First-principles data

unsupported 5-cation-layer slab model of the (111) surface of cubic fluorite CeO2 (Fm-3m), with 2 × (O added as a peroxide) on each face per 51 Å² cell by r2SCAN+rVV10 (remark: not checked against measurements) → surface stress along the 7.67 Å cell edge (tensile positive) 1.48 N/m, surface stress component perpendicular to the 7.67 Å axis (positive in tension) 2.50 N/m, magnitude of the shear component of the surface stress along the 7.67 Å axis 0.00 N/m